{"formula": "Y4ScSe5", "sg": "I4/mmm", "xc": "DFT (r2SCAN)", "intraband plasma frequency [eV]": 5.45, "rms band velocity at the Fermi level [×10⁵ m/s]": 7.08, "resistivity–mean free path product (ρλ) [×10⁻¹⁶ Ω m²]": 12.3, "min. plasma freq. [eV]": 4.78, "max. plasma freq. [eV]": 5.76, "resistivity × MFP along the best axis [×10⁻¹⁶ Ω m²]": 11.1}
{"formula": "Zr6FeAu2", "sg": "P-62m", "xc": "DFT (r2SCAN)", "iron site moment [μ_B]": 0.89}
{"formula": "MgNi2Al2", "sg": "P4/mbm", "xc": "DFT (r2SCAN)", "absorption cross section per unit volume of a small sphere in water from 400 to 700 nm [μm²/μm³]": 15, "absorption cross section per unit volume of a small sphere in water from 700 to 1350 nm [μm²/μm³]": 5.8}
{"formula": "Y3Mg3IrPd2", "sg": "P-62m", "xc": "DFT (r2SCAN)", "unscreened Drude plasma energy [eV]": 3.11, "minimum unscreened ħω_p over polarizations [eV]": 2.63, "lowest plasmon energy [eV]": 11.46, "−Re(ε)/Im(ε) at a wavelength of 633 nm": 0.62, "solar absorptance α_s (opaque) [%]": 39, "visible light transmittance of a 10 nm film [%]": 38}